crystal, space group, lab value, theory, result
RbICl, I4/mmm, -, r2SCAN+rVV10, density 3.51 g/cm³; cohesive energy 2.71 eV/atom
hexagonal PtLi3, No. 194, -, r²SCAN, density 6.38 g/cm³; energy above competing phases 44 meV/atom; cohesive energy 3.00 eV/atom; states at Fermi level 0.21 per eV per atom
SrV2O6, C2/m, -, r2SCAN+rVV10, density 3.62 g/cm³; energy above competing phases 41 meV/atom; cohesive energy 6.04 eV/atom
orthorhombic BiTeBr, No. 62, BiTeBr (P3m1): density = 6.65 g/cm³, r2SCAN+rVV10, density 6.87 g/cm³; energy above competing phases 28 meV/atom; cohesive energy 2.70 eV/atom
SrPd3Ga2, P6/mmm, -, r²SCAN, density 8.19 g/cm³; cohesive energy 4.11 eV/atom; states at Fermi level 0.191 per eV per atom
PdTa2Se5, Cmcm, -, r2SCAN+rVV10, density 7.78 g/cm³; energy above competing phases 27 meV/atom; cohesive energy 5.12 eV/atom; states at Fermi level 0.12 per eV per atom
AcBr2Cl, Cmcm, -, r2SCAN+rVV10, density 5.57 g/cm³; energy above competing phases 49 meV/atom; cohesive energy 4.56 eV/atom
rhombohedral KGe2As2, No. 166, -, r2SCAN+rVV10, density 4.33 g/cm³; energy above competing phases 124 meV/atom; cohesive energy 3.24 eV/atom; states at Fermi level 0.19 per eV per atom
trigonal SnMn2S3, No. 164, -, r2SCAN+rVV10, density 4.65 g/cm³; energy above competing phases 87 meV/atom; cohesive energy 4.09 eV/atom
rhombohedral HfYO2N, No. 160, -, r2SCAN+rVV10, density 7.55 g/cm³; energy above competing phases 27 meV/atom; cohesive energy 7.51 eV/atom
Rh2IrPt4Cu2, I4/mmm, -, r2SCAN+rVV10, density 17.40 g/cm³; energy above competing phases 19 meV/atom; cohesive energy 5.87 eV/atom; states at Fermi level 0.98 per eV per atom
tetragonal Pb4Ca3Ge, No. 140, -, r²SCAN, density 7.32 g/cm³; energy above competing phases 118 meV/atom; cohesive energy 3.11 eV/atom; states at Fermi level 0.58 per eV per atom
trigonal In2Cd2Mg4Te, No. 164, -, r²SCAN, density 5.19 g/cm³; energy above competing phases 226 meV/atom; cohesive energy 1.88 eV/atom; states at Fermi level 0.39 per eV per atom
hexagonal BaLiAs, No. 187, -, r2SCAN+rVV10, density 4.53 g/cm³; energy above competing phases 44 meV/atom; cohesive energy 3.45 eV/atom
β-Si3N4, -, "density = 3.187 g/cm³ (β, calculated from lattice constants); Si3N4 (hexagonal): cohesive energy = 5.93 eV per atom (atomization energy from thermochemical data at 298 K)", r²SCAN, density 3.20 g/cm³; energy above competing phases -500 meV/atom; cohesive energy 6.02 eV/atom
tetragonal Pt4Pd3Rh3H2, No. 115, -, r²SCAN, density 15.21 g/cm³; energy above competing phases 21 meV/atom; cohesive energy 4.71 eV/atom; states at Fermi level 1.07 per eV per atom
cubic InTcTb2, No. 225, -, r2SCAN+rVV10, density 9.62 g/cm³; energy above competing phases 196 meV/atom; states at Fermi level 0.52 per eV per atom
hexagonal BaKGe6, No. 187, -, r2SCAN+rVV10, density 4.99 g/cm³; energy above competing phases 112 meV/atom; cohesive energy 3.64 eV/atom; states at Fermi level 0.26 per eV per atom
rhombohedral Ba3NaS3Cl, No. 160, -, r²SCAN, density 3.57 g/cm³; energy above competing phases 71 meV/atom; cohesive energy 4.43 eV/atom
Bi2ClF5, Cm, -, optB86b-vdW, density 6.81 g/cm³
orthorhombic In3Y2Lu3, No. 63, -, r²SCAN, density 7.83 g/cm³; cohesive energy 4.05 eV/atom; states at Fermi level 0.807 per eV per atom
Sn2Pr2O7 pyrochlore, -, -, r²SCAN, density 6.91 g/cm³; energy above competing phases -127 meV/atom
cubic Hg2PdCa, No. 225, -, r²SCAN, density 10.70 g/cm³; energy above competing phases 82 meV/atom; cohesive energy 2.25 eV/atom; states at Fermi level 0.37 per eV per atom
Sr2C7P, P-1, -, r²SCAN, density 3.10 g/cm³; cohesive energy 6.42 eV/atom; states at Fermi level 0.21 per eV per atom